DFT results

When the neutral point defect Oᵢ in Ta₂O₅ (Cmmm) (28-atom cell, Ta-rich growth conditions) is calculated with PBEsol, the defect formation energy is 4.55 eV.

We ran r²SCAN on the neutral point defect Ru_Sc in ScRuPtSn (I-4m2) (32-atom cell, μi = μi(pure element)) and found that its defect formation energy is 3.20 eV.

When the neutral point defect Sb_Sn in Sr₃Sn₄Sb (I4/mcm) (32-atom cell, μi = μi(pure element)) is calculated with PET-OMat-S (machine-learned potential), the defect formation energy is -0.41 eV.

We ran HSE06 on the neutral point defect Pᵢ in ordered AlP₀.₆₂₅Sb₀.₃₇₅ (Amm2) (32-atom cell, μi = μi(pure element)) (remark: doubtful: it includes the strain energy of another functional's geometry) and found that its defect formation energy is 2.80 eV.

We ran TM on the neutral point defect Ni_Ir (8-fold site) in Ir₂RhNiAl₄ (P4mm) (32-atom cell, μi = μi(pure element)) (remark: doubtful: it includes the strain energy of another functional's geometry) and found that its defect formation energy is 0.80 eV.

When a neutral Li vacancy in Li2HgBr4 (P-42m) (28-atom cell, from the pure elements) is calculated with PBEsol, the defect formation energy is 4.10 eV.

When the neutral point defect V_Ti in Ti₂Rh₉Zn (P4/mmm) (48-atom cell, μi = μi(pure element)) is calculated with PET-MAD-S 1.6 (machine-learned potential), the defect formation energy is 5.11 eV.

When the neutral point defect Inᵢ in YInSe₃ (R-3) (30-atom cell, μi = μi(pure element)) is calculated with r2SCAN+D3(BJ), the defect formation energy is 1.29 eV.

When a neutral Sn-on-Se antisite in Sc4SnC2Se (P-6m2) (32-atom cell, from the pure elements) is calculated with PET-MAD-S 1.6 (machine-learned potential), the defect formation energy is 4.41 eV.

When the neutral point defect V_O (site 2 of 3) in ordered Ba₀.₅Sr₀.₅Al₂O₄ (Imm2) (28-atom cell, μi = μi(pure element)) is calculated with SevenNet-l3i5 (machine-learned potential), the defect formation energy is 6.16 eV.

When the neutral point defect V_Bi in Bi₂InSe₄Cl (C2/m) (24-atom cell, μi = μi(pure element)) is calculated with rVV10+SOC (remark: doubtful: it includes the strain energy of another functional's geometry), the defect formation energy is 2.81 eV.

When a neutral Y vacancy in Y3Pd2In3 (P31m) (24-atom cell, from the pure elements) is calculated with OFR2 (remark: doubtful: it includes the strain energy of another functional's geometry), the defect formation energy is 3.11 eV.

We ran PET-OMat-S (machine-learned potential) on the neutral point defect V_C (site 1 of 5) in ordered Ta₀.₅Nb₀.₅C (P-1) (32-atom cell, μi = μi(pure element)) and found that its defect formation energy is 0.10 eV.

When the neutral point defect V_Ti in TiAlN (I-4m2) (30-atom cell, μi = μi(pure element)) is calculated with PET-OMat-S (machine-learned potential), the defect formation energy is 2.01 eV.

When the neutral point defect V_N in Cs₂LiCoC₆N₆ (Fm-3m) (32-atom cell, μi = μi(pure element)) is calculated with PBEsol, the defect formation energy is 4.94 eV.

We ran r2SCAN+rVV10 on a neutral In vacancy (site 1 of 4) in In2SeS (Imm2) (32-atom cell, from the pure elements) and found that its defect formation energy is 2.97 eV.

We ran MACE-MPA-0 (machine-learned potential) on the neutral point defect V_In (9-fold site) in Ca₃In₄Ge₂ (P31m) (27-atom cell, μi = μi(pure element)) and found that its defect formation energy is 0.39 eV.

We ran MACE-MPA-0 (machine-learned potential) on the neutral point defect Nᵢ in Sr₂PtPd₃Si₄ (C222) (30-atom cell, μi = μi(pure element)) and found that its defect formation energy is -0.23 eV.

When a neutral Ni-on-S antisite (next to 4 Co) in Co4NiVS8 (R3m) (28-atom cell, from the pure elements) is calculated with PBEsol, the defect formation energy is 3.14 eV.

When the neutral point defect V_O (3-fold site) in BiFeAl₂O₆ (R3) (40-atom cell, μi = μi(pure element)) is calculated with r2SCAN+rVV10 (remark: not the ground state; doubtful: a label or description may not fit the structure that was computed), the defect formation energy is 3.88 eV.

We ran MS-B86bl on the neutral point defect V_Nb in SrNbO₃ (R-3c) (40-atom cell, μi = μi(pure element)) (remark: doubtful: it includes the strain energy of another functional's geometry) and found that its defect formation energy is 1.14 eV.

We ran PBEsol on the neutral point defect Zrᵢ in MgZr₃C₂ (P6₃/mmc) (36-atom cell, μi = μi(pure element)) and found that its defect formation energy is 0.76 eV.

When the neutral point defect Y_Ga (site 1 of 3) in MgY₄Ga₃ (P4/mmm) (32-atom cell, μi = μi(pure element)) is calculated with HSE06 (remark: doubtful: it includes the strain energy of another functional's geometry), the defect formation energy is 2.60 eV.

When the neutral point defect V_Al in CdAl₂Te₄ (P-42m) (28-atom cell, μi = μi(pure element)) is calculated with PET-OMat-S (machine-learned potential), the defect formation energy is 2.55 eV.

When the neutral point defect Mg_Pd (site 3 of 4) in Ca₃MgPd₈ (Cm) (36-atom cell, μi = μi(pure element)) is calculated with r²SCAN, the defect formation energy is -0.12 eV.

When the neutral point defect Y_Ba in Ba₂YHfO₆ (Fm-3m) (40-atom cell, μi = μi(pure element)) is calculated with PBEsol, the defect formation energy is -0.90 eV.

We ran r²SCAN on the neutral point defect Pd_Pt (4-fold site) in Ca₂Pt₃PdGe₄ (P-4m2) (30-atom cell, μi = μi(pure element)) and found that its defect formation energy is 0.26 eV.

We ran GAM on the neutral point defect V_Y in Y₆UO₁₂ (R-3) (38-atom cell, μi = μi(pure element)) (remark: doubtful: it includes the strain energy of another functional's geometry) and found that its defect formation energy is 12.11 eV.

We ran HSE06 on the neutral point defect V_Ba (site 1 of 3) in Ba₅Sr₄Ca₄ (P-1) (26-atom cell, μi = μi(pure element)) (remark: doubtful: it includes the strain energy of another functional's geometry) and found that its defect formation energy is 0.89 eV.

We ran MS-B86bl on the neutral point defect V_Ta in Ta₂RhC (R-3m) (28-atom cell, μi = μi(pure element)) (remark: doubtful: it includes the strain energy of another functional's geometry) and found that its defect formation energy is 3.66 eV.

When the neutral point defect V_Sr in Ba₂SrIn₂As₄ (P-1) (36-atom cell, μi = μi(pure element)) is calculated with MACE-MPA-0+D3(BJ) (machine-learned potential), the defect formation energy is 3.15 eV.

When the neutral point defect V_Ge (8-fold site) in Zr₅Ge₄ (P6₃/mcm) (36-atom cell, Zr-rich growth conditions) is calculated with r²SCAN, the defect formation energy is -0.91 eV.